DFT results

| Formula | Space group | Case | Method | Result |
|---|---|---|---|---|
| Pd2Te | Pnma | - | Meep, on r²SCAN | wire-grid PER at 365 nm 22.4 dB; wire-grid transmission for the passed polarisation at 365 nm 65 % |
| Bi3ScS6 | P21/m | temperature: 600, bands: hse06, carriers: holes, doping: 19 | strained cells' stresses (r²SCAN+rVV10) | longitudinal elastic constant cl (input to AMSET) 81 GPa |